DFT results

## a rearranged form of bare monoclinic HfO2(001), after adsorbing 8.5 HF per nm², 1.05 nm² cell
RPBE//r²SCAN+rVV10 results
remark: a rebuilt layer, which a real surface needn't reach
shift of the vacuum level from the unmodified surface, relative to the potential deep in the slab: -0.43 eV